Pb$_2$SICl in Pnma, No. 62 was studied in r²SCAN+rVV10, where its total magnetic moment per atom equals 0.00 μB/atom. Within GGA-PBE, LiGaAl in Cmcm, No. 63 is found to have a formation energy from the elements of -0.19 eV/atom. Na4Zr3S14 in C2/c was studied in r²SCAN+rVV10, where its formation energy from the elements equals -1.17 eV/atom. Within HSE, LiIn$_3$Br$_6$ in Fm$\bar{3}$m, No. 225 is found to have a calculated band-gap energy of 2.75 eV.